## PdAc2O4 [I4/mmm], (101) surface plane
r²SCAN results
surface energy: 1.0 J/m²

## Rh/Ru(0001), 160 °C, 10000 Pa
PBE results
lowest exchange energy with the second layer: 0.35 eV
barrier of O + H: 1.18 eV
barrier of OH + H: 0.78 eV
log10 of the cleaning time in seconds: -0.19